Computed values

the reaction HCOOH* → HCO* + OH* on Mo(110) precovered with 3.6 PF3 per nm², 1.12 nm² cell; rev-vdW-DF2; C-O distance in the transition state (breaking bond): 1.78 Å; magnitude of the transition state's imaginary frequency (rigid slab): 359 cm-1; net Bader charge on the adsorbate in the transition state: -1.06 e; zero-point correction to the forward barrier: -0.08 eV